DFT results

With r2SCAN+rVV10, we obtain for the Cu(001)/β-gallia-structured Ga2O3(010) interface a film–substrate separation of 1.75 Å. Calculations on the Mo(110)/NaF(001) interface with r2SCAN+rVV10 yield a film–substrate separation of 2.47 Å. With r2SCAN+rVV10, we obtain for the Ni(111)/BeAl2O4(100) interface a film–substrate separation of 1.88 Å. With r2SCAN+rVV10, we obtain for the Pd(001)/B-terminated TiB2(0001) interface a film–substrate separation of 1.76 Å.